DFT results

Within HSE06, orthorhombic CrNb₂CN₂ (space group #71) is found to have an atomic volume of 10 Å^3/atom.
orthorhombic Y₂InGe (space group #38) was studied in SevenNet-0 (machine-learned potential), where its atomic volume equals 26 Å^3/atom.
tetragonal Ca₂Ir₂AlSi (space group #99) was studied in LDA, where its average DOS within approximately ±0.2 eV of the Fermi level equals 0.473 states/eV per atom.
Within PBEsol, trigonal TiV₂Si₂C₅ (space group #156) is found to have a C33 of 376.8 GPa, a C44 of 41.43 GPa, a Voigt-Reuss-Hill Poisson ratio ν_VRH of 0.336, a longitudinal wave velocity of the polycrystalline aggregate of 8.831 km/s, a transverse wave speed cT in a polycrystalline solid of 4.392 km/s and a ΘD (elastic) of 656.8 K.
orthorhombic Cu₂GeSTe₂ (space group #44) (+3% uniaxial deformation along [001]) was studied in PBEsol (remark: without LO-TO splitting), where its top zone-centre optical mode equals 296 cm^-1.
ZrAuCu4 (space group F-43m) was studied in r²SCAN, where its electron-phonon resistivity at 300 K equals 36 μΩ cm.
rhombohedral Ta₄Mo (space group #166) (ε = +2.25% along [112̄0], all other strain components zero) was studied in r²SCAN, where its average nearest-neighbour interatomic distance equals 2.773 Å, its shortest Ta–neighbor distance in the first coordination shell equals 2.747 Å and its longest Ta bond length in the first coordination shell equals 3.281 Å.
Within HISS, triclinic Rb₃LuBrCl₅ (space group #1) is found to have an atomic volume of 36 Å^3/atom.
Within PET-OMAD-S (machine-learned potential), tetragonal V₂In (space group #139) is found to have a formation energy from the elements of 0.0 eV per atom.
Within SevenNet-0 (machine-learned potential), W6AlSi (space group Pm-3) (remark: without LO-TO splitting) is found to have a top zone-centre optical mode of 294 cm^-1.
Within MN15-L, rhombohedral Y₂ZnGeO₆ (space group #146) is found to have a CBM effective mass of 0.50 m0.
tetragonal Ca₂IrCdC (space group #123) was studied in PBEsol, where its incompressibility equals 82 GPa.